Calculated properties

## ordered InSb0.25As0.75 (P-43m, #215)
PBEsol results
energy of mixing from InAs and InSb in the F-43m structure: 16.68 meV/atom